Calculated properties

Task: estimate the r2SCAN, of the electrons alone result for CaPbSe2 [R-3m].
Answer: index of refraction 2.778 and Δn 0.077

Task: estimate the r2SCAN, of the electrons alone, at long wavelengths result for Sc2ZrO5 [P-1].
Answer: index of refraction 2.129 and Δn 0.036

Q: What does r2SCAN, of the electrons alone, at long wavelengths give for CaCd2P2 [P-3m1]?
A: The index of refraction is 3.149 and the Δn is 0.064.

Q: What does r2SCAN, of the electrons alone, at long wavelengths give for ordered In0.5Ga1.5Se3 [P1]?
A: The index of refraction is 2.634 and the Δn is 0.085.

Task: estimate the r2SCAN, of the electrons alone, at long wavelengths result for Na2Be4O5 [Cm].
Answer: index of refraction 1.617 and Δn 0.018

Q: What does r2SCAN, of the electrons alone give for NaTaO3 [R3m]?
A: The index of refraction is 2.133 and the Δn is 0.016.

Q: What does r2SCAN, of the electrons alone, at long wavelengths give for ScPa3N6 [R-3]?
A: The index of refraction is 3.005 and the Δn is 0.128.

Task: estimate the r2SCAN, of the electrons alone result for Rb8Hf4AsF21 [P3m1].
Answer: index of refraction 1.607 and Δn 0.258

Task: estimate the r2SCAN, of the electrons alone, at long wavelengths result for LiF [P63/mmc].
Answer: index of refraction 1.365 and Δn 0.004
In experiments on LiF (Fm-3m), the refractive index is 1.394.

Q: What does r2SCAN, of the electrons alone, at long wavelengths give for SrCaTi2O6 [Pmc21]?
A: The index of refraction is 2.334 and the Δn is 0.042.

Q: What does r2SCAN, of the electrons alone, at long wavelengths give for ScAlSe3 [C2/m]?
A: The index of refraction is 2.639 and the Δn is 0.104.

Task: estimate the r2SCAN, of the electrons alone, at long wavelengths result for Zn2SiO4 [I-42d].
Answer: index of refraction 1.794 and Δn 0.020
When Zn2SiO4 (rhombohedral, R-3) is measured, the size of the birefringence is 0.02. When Zn2SiO4 (willemite, R-3) is measured, the refractive index is 1.691 (at 589 nm).

Task: estimate the r2SCAN, of the electrons alone, at long wavelengths result for Ba2Bi2O5 [P21/c].
Answer: index of refraction 2.181 and Δn 0.186

Task: estimate the r2SCAN, of the electrons alone, at long wavelengths result for La2Ti2O7 [P2_1].
Answer: index of refraction 2.274 and Δn 0.111

Q: What does r2SCAN, of the electrons alone, at long wavelengths give for CeP2O7 [Pca21]?
A: The index of refraction is 1.834 and the Δn is 0.021.

Q: What does r2SCAN, of the electrons alone, at long wavelengths give for Li2BaGeSe4 [I-42m]?
A: The index of refraction is 2.276 and the Δn is 0.003.

Q: What does r2SCAN, of the electrons alone, at long wavelengths give for Ho2MgTiO6 [P2_1/m]?
A: The index of refraction is 2.128 and the Δn is 0.049.

Task: estimate the r2SCAN, of the electrons alone, at long wavelengths result for PbFCl-type SrIF.
Answer: index of refraction 1.798 and Δn 0.093

Task: estimate the r2SCAN, of the electrons alone result for Cs2PdC2 [P-3m1].
Answer: index of refraction 2.192 and Δn 0.715

Task: estimate the r2SCAN, of the electrons alone, at long wavelengths result for La2(CN2)3 [R-3c].
Answer: index of refraction 1.859 and Δn 0.491

Q: What does r2SCAN, of the electrons alone give for ordered Cs0.5K0.5VS3 [P1]?
A: The index of refraction is 2.484 and the Δn is 0.995.

Q: What does r2SCAN, of the electrons alone, at long wavelengths give for Tl2ZrTeO6 [Fm-3m]?
A: The index of refraction is 2.380 and the Δn is 0.000.

Q: What does r2SCAN, of the electrons alone, at long wavelengths give for NbSbO4 [Cc]?
A: The index of refraction is 2.366 and the Δn is 0.069.
Measurements on NbSbO4 (stibiocolumbite, Pna21) find a refractive index of 2.419 (at 589 nm, middle principal value, natural mineral, may contain Ta).

Q: What does r2SCAN, of the electrons alone, at long wavelengths give for Zn2Ti3O8 [R-3m]?
A: The index of refraction is 2.316 and the Δn is 0.466.